Simulation summary

We ran mBEEF on AsLaS (Pnma, #62) and found that its cell volume per atom is 23.8 Å³/atom.
We ran r²SCAN on Al₁₂Mn (Im-3, #204) (uniaxial [111] strain of +0.75%) and found that its cell volume per atom is 15.7 Å³/atom.
When Li₂PbSn (F-43m, #216) is calculated with r²SCAN, the cell volume per atom is 24.3 Å³/atom.
We ran MACE-MPA-0+D3(BJ) (machine-learned potential) on C₂H₆N₁₀S₂ (P-1, #2) and found that its cell volume per atom is 11.6 Å³/atom.